First-principles data

We ran r2SCAN+rVV10 on K₃NaS₃Cl₂ in Pmn2₁ and found that its formation enthalpy is -1.46 eV/atom.
When CoBe₄ in P3̄m1 is calculated with r2SCAN meta-GGA, the formation enthalpy is 0.05 eV/atom.
Experiment gives Na2O (Fm-3m) a formation enthalpy of -414.22 kJ/mol (298.15 K). When Na₂O (sodium oxide) in Fm3̄m is calculated with r2SCAN meta-GGA, the formation enthalpy is -1.34 eV/atom.
Experimentally, TiO(SO4) (phase not stated) has a formation enthalpy of -1637 kJ/mol, or -2.4238 eV/atom (298 K). When TiO(SO4) in P212121 is calculated with r2SCAN+rVV10, the formation enthalpy is -2.26 eV/atom.
When Cs₄Pb₄Cl₃F₉ in P4mm is calculated with r2SCAN meta-GGA, the formation enthalpy is -2.47 eV/atom.
We ran r2SCAN+rVV10 on A15 Nb₃Te and found that its formation enthalpy is -0.26 eV/atom.
When AlSnSbO₆ in P312 is calculated with HSE06 hybrid DFT, the formation enthalpy is -1.88 eV/atom.
When K2O2 (Cmce) is measured, the formation enthalpy is -494.1 kJ/mol (298.15 K). We ran r2SCAN+rVV10 on K₂O₂ (potassium peroxide) in C2/m and found that its formation enthalpy is -1.23 eV/atom.